Computed values

optB86b-vdW predicts that Na6Nb5MoOF35 [P1] has a D_calc of 3.30 g/cm3 and a decomposition energy ΔE_d (compound minus competing phases) of 32 meV atom⁻¹.

r²SCAN gives a neutral Mo-site vacancy in Mo3(P2O7)2 [P-1] (Mo-rich) a defect formation enthalpy ΔH_f of -1.06 eV.

HSE06+D3 gives ScSbS3 [Pnma] a theoretical minimum direct band gap of 2.12 eV, a theoretical band-gap energy (incl. SOC) of 2.00 eV, a D_calc of 4.02 g/cm3 and a decomposition energy ΔE_d (compound minus competing phases) of -1 meV atom⁻¹.

r²SCAN predicts that the (116) surface of LiMg4GaF12 [I41md] has a surface energy γ of 0.87 J m-2.

r²SCAN gives Ta3Mo3N4 [P4mm] an enthalpy of formation of -0.86 eV atom⁻¹.

r²SCAN gives Zr6Tc3Ni13Si7 [R3m] a magnetic moment per atom of 0.00 μB/atom.

r²SCAN predicts that Zr6GeSi(001) [P-4] has a surface energy γ of 1.84 J m-2.

r²SCAN+rVV10 gives Li3CuCd6 [P21/m] a bulk modulus of 53 GPa.

r²SCAN+rVV10 predicts that K2PtTe3 [C2/m] has a D_calc of 5.65 g/cm3, a decomposition energy ΔE_d (compound minus competing phases) of 150 meV atom⁻¹ and an energy of cohesion of 3.26 eV atom⁻¹.

r²SCAN gives NaAsTe [R-3] an enthalpy of formation of -0.56 eV atom⁻¹.

derived from HSE06, and from the study of a defect (r²SCAN, against HSE06's band edges, with one trapped carrier's self-interaction removed), and from the study of a defect (r²SCAN, against HSE06's band edges) predicts that H at an interstitial site in KTaSi2O7 [P4bm] has an energy of formation of singly positively charged hydrogen with the Fermi energy at the hydrogen donor level of 1.56 eV.

r²SCAN predicts that ZnTi3N4 [R3m] has a magnetic moment per atom of 0.00 μB/atom.